Within r²SCAN, a Sb_N center in NbN in P-6m2, #187 (rich limits set by the pure elements or spontaneous vacancies, ignoring other compounds) (remark: not checked against measurements) is found to have a solution energy of Sb under Nb-rich conditions, relative to bulk Sb of 7.64 eV and a solution energy of Sb under N-rich conditions, relative to bulk Sb of 10.30 eV.
a silicon vacancy (V_Si) in the vicinity of the Si(111)-Si3N4 interface (0.7 Å into the Si from interface 1, at a site bonded to 1 N + 3 Si) was studied in HISS (remark: one site in one model; a nearby site is lower; a lower state of another sort isn't counted; the same calculation in HSE06 missed its lab check), where its effective correlation energy U_eff at charge state -1 equals 0.70 eV.
a shorted capacitor of wurtzite Al0.67Sc0.33N (0001) between Mo(110) electrodes (8 cation planes thick, ordered alloy with zigzag chains of the rarer cation, bcc Mo strained to fit the film, abrupt single-domain model, with 1/3 N removed and 1/3 O added for each outermost cation at its top interface, polarized toward the top interface) was studied in LDA on r2SCAN+rVV10 geometries (remark: not checked against measurements; includes any change in the interface's reconstruction), where its energy change from the stoichiometric interface, relative to N2 and O2 at 0 K, uncorrected equals -3.03 eV per N replaced.
Within DD-PBE0, interstitial H in amorphous In-Hf-Zn oxide (In:Hf:Zn = 3:1:2) (mean over sites) (remark: a learned potential made the glass; not checked against measurements) is found to have a lowest single-hop barrier for proton transfer to another O, charge +1 of 0.67 eV.
Within HSE06, Ti on Si's site next to interstitial H in 4H-SiC in P63mc (4H polytype, charge 0, spin 1/2, on the quasi-cubic site of Si, about Cs symmetry, nucleus: C with 3 Si at 1.83 to 1.85 Å and 1 Ti at 1.98 Å, 1.98 Å from the atom with the most spin, mean of 2 alike) (remark: this charge is never the stable one) is found to have an A_iso(¹³C) of -8.66 MHz, a dipolar part of the ¹³C hyperfine interaction, (A∥ − A_iso)/2 of -0.70 MHz, a spin-up minus spin-down electron count in the atom's Voronoi cell of -0.001 electrons, a l = 0 projected spin population in the atom's PAW sphere of -0.002 electrons and a site-projected net spin of p character (PAW sphere) of -0.009 electrons.
gaseous ZrCl4(OH2) (name: aquatetrachlorozirconium) was studied in G0W0@ωB97X-D3(BJ)//ωB97X-D3(BJ) (remark: not checked against measurements), where its binding energy of the occupied level numbered 7 from the HOMO, degenerate sets counted once equals 13.1 eV, its binding energy of the occupied level numbered 8 from the HOMO, degenerate sets counted once equals 13.4 eV, its binding energy of the occupied level numbered 9 from the HOMO, degenerate sets counted once equals 15.1 eV, its binding energy of the occupied level numbered 10 from the HOMO, degenerate sets counted once equals 17.4 eV, its binding energy of the occupied level numbered 11 from the HOMO, degenerate sets counted once equals 21.1 eV and its binding energy of the occupied level numbered 12 from the HOMO, degenerate sets counted once equals 24.4 eV.
Within r2SCAN+rVV10, a Ni atom (in C3NiO3; bonded to 3 C, and to 3 Ir of the surface) of the adsorbed product of the step Ni(CO)4 → Ni(CO)3* + CO* on bare Ir(111) surface (coverage 0.98 per nm²) (remark: the product may have lower forms) is found to have a minimum Ni–C bond length of 1.76 Å, a longest Ni–C bond length of 2.01 Å, a shortest Ni(adsorbate)–Ir(surface) bond length of 2.48 Å, a Ni-Ir bond length to surface (max) of 2.56 Å and a height h above the top non-H atom of the adsorbate-free slab of 2.1 Å.
Ga on Al's site next to Zn on Al's site in wurtzite AlN in P63mc (charge 0, spin 1/2, about Cs symmetry, nucleus: Al with 4 N at 1.87 to 1.90 Å, 1.9 Å from the atom with the most spin) was studied in DD-PBE0 on HSE06 geometries (remark: the isotropic part lacks core polarization), where its a_iso(²⁷Al) equals -22.9 MHz and its ²⁷Al anisotropic hyperfine constant b (A∥ = a + 2b) equals 0.86 MHz.